Computed values

Formula  Symmetry  System  Method  Remark  Magnetic moment [μ_B/atom]
VW<sub>2</sub>S<sub>5</sub>Te  P3m1, trigonal  in the unit cell of W<sub>2</sub>ZrS<sub>5</sub>Te  r2SCAN+D3(BJ)  -  0.12
Cr<sub>2</sub>FeSrO<sub>8</sub>  P-3m1, trigonal  +2% strain along [11-20], no Poisson relaxation  DFT (LDA)  -  0.33
FeCo6Ga3  P21/m  +3% uniaxial strain along [100], other dimensions held  DFT-PBEsol  -  0.94
Fe3N2  I4/mmm  -  DFT-PBEsol  -  1.13
VMo2TaTe8  P3m1  -  r2SCAN+rVV10  -  0.14
In<sub>3</sub>Au<sub>12</sub>Fe  P4/mmm, tetragonal  -  DFT-r2SCAN  -  0.21
Al<sub>2</sub>Fe<sub>2</sub>Y  I4/mmm, tetragonal  ferromagnetic (110) planes stacked antiferromagnetically  DFT-r2SCAN  -  0.00
Nb<sub>2</sub>CoLaO<sub>7</sub>Br  P4/mmm, tetragonal  (001) biaxial strain, ε = +0.75%  DFT-PBEsol  -  0.25
Mn2CuGe  P4/mmm  spins 90° spiral  DFT-PBEsol  -  0.00
OsLaSbO<sub>6</sub>  P312, trigonal  -  DFT-r2SCAN  -  0.22
GaNi<sub>9</sub>Ge<sub>2</sub>  P4/mmm, tetragonal  -  DFT-PBEsol  -  0.04
Ru4FeAl3  P4/mmm  -  DFT-r2SCAN  -  0.00
Mn<sub>4</sub>TiSc  F-43m, cubic  tetrahedral spin order  WC  -  0.00
NiCr<sub>5</sub>Se<sub>8</sub>  P2/m, monoclinic  in the unit cell of Cr<sub>5</sub>NiS<sub>8</sub>  DFT-r2SCAN  doubtful  1.00
AuMo<sub>2</sub>Se<sub>4</sub>  Fd-3m, cubic  in the unit cell of Cr<sub>2</sub>AuSe<sub>4</sub>  N12  -  0.21
Ni<sub>4</sub>PtCo  Pm, monoclinic  -  DFT-r2SCAN  -  0.89